Q: What does r²SCAN give for ordered SrCuSb0.5As0.5 (P-6m2, no. 187)?
A: The imaginary part of the dielectric constant due to interband transitions at 0.5 eV is 0.48, the imaginary part of the dielectric constant due to interband transitions at 0.75 eV is 0.38, the imaginary part of the dielectric constant due to interband transitions at 1 eV is 0.34, the imaginary part of the dielectric constant due to interband transitions at 1.25 eV is 1.6, the imaginary part of the dielectric constant due to interband transitions at 1.5 eV is 2.8 and the imaginary part of the dielectric constant due to interband transitions at 2 eV is 15.

Task: estimate the r²SCAN+rVV10 result for K3Pb2CeSe6 (C2/m).
Answer: imaginary part of the dielectric constant due to interband transitions at 0.5 eV 0.61, imaginary part of the dielectric constant due to interband transitions at 0.75 eV 2.5, imaginary part of the dielectric constant due to interband transitions at 1 eV 2.3, imaginary part of the dielectric constant due to interband transitions at 1.25 eV 3.3, imaginary part of the dielectric constant due to interband transitions at 1.5 eV 3.1 and imaginary part of the dielectric constant due to interband transitions at 2 eV 4.2

Q: What does r²SCAN give for CdBa2Li2 (Immm, no. 71)?
A: The imaginary part of the dielectric constant due to interband transitions at 0.5 eV is 44, the imaginary part of the dielectric constant due to interband transitions at 0.75 eV is 38, the imaginary part of the dielectric constant due to interband transitions at 1 eV is 24, the imaginary part of the dielectric constant due to interband transitions at 1.25 eV is 22, the imaginary part of the dielectric constant due to interband transitions at 1.5 eV is 18 and the imaginary part of the dielectric constant due to interband transitions at 2 eV is 11.

Task: estimate the r²SCAN result for Ga3NiTi2 (Pmm2, no. 25).
Answer: imaginary part of the dielectric constant due to interband transitions at 3 eV 19 and imaginary part of the dielectric constant due to interband transitions at 5 eV 14

Task: estimate the r²SCAN result for Sc2SbS (R-3m).
Answer: imaginary part of the dielectric constant due to interband transitions at 3 eV 10 and imaginary part of the dielectric constant due to interband transitions at 5 eV 7.9

Task: estimate the r²SCAN result for Ca2MgIr4Ga3 (P-4m2).
Answer: imaginary part of the dielectric constant due to interband transitions at 3 eV 12 and imaginary part of the dielectric constant due to interband transitions at 5 eV 4.7

Task: estimate the r²SCAN result for Ba2ZnIn3Sn4 (P-4m2).
Answer: imaginary part of the dielectric constant due to interband transitions at 0.5 eV 53, imaginary part of the dielectric constant due to interband transitions at 0.75 eV 29, imaginary part of the dielectric constant due to interband transitions at 1 eV 20, imaginary part of the dielectric constant due to interband transitions at 1.25 eV 22, imaginary part of the dielectric constant due to interband transitions at 1.5 eV 20 and imaginary part of the dielectric constant due to interband transitions at 2 eV 28

Task: estimate the r²SCAN result for Zn2NiSc (F-43m, no. 216).
Answer: imaginary part of the dielectric constant due to interband transitions at 3 eV 9.6 and imaginary part of the dielectric constant due to interband transitions at 5 eV 9.0